{"formula": "bare, unpassivated (110) NiAl", "case": "Ga atom (in Cl2Ga; bonded to 2 Cl, and to 2 Ni of the surface) of reacted GaCl3 (split into Cl2Ga (on Al and Ni) and Cl (on Al and Ni)), 1.08 nm⁻² coverage", "xc": "r2SCAN+rVV10", "remark": "other products may be lower", "smallest bonded Ga–Cl distance [Å]": 2.14, "longest Ga–Cl bond length [Å]": 2.34, "minimum Ga–Ni bond distance to the substrate [Å]": 2.25, "longest Ga–Ni bond length to the surface [Å]": 2.78, "vertical position with respect to the top non-H surface atom prior to adsorption [Å]": 1.9}
{"formula": "amorphous InGaZnO₄ bearing 6.9 OH groups per square nanometer", "case": "Ga atom (bonded to 3 Cl, and to O of the surface) of intact adsorbed GaCl3, 0.86 nm⁻² coverage", "xc": "r2SCAN+rVV10", "remark": "one small patch, and a learned potential made the glass; the surface is metastable, as it has a lower form; at best metastable, as a reacted form is lower", "smallest bonded Ga–Cl distance [Å]": 2.13, "longest Ga–Cl bond length [Å]": 2.19, "Ga(adsorbate)-O(surface) bond distance [Å]": 1.89, "vertical position with respect to the top non-H surface atom prior to adsorption [Å]": 1.3}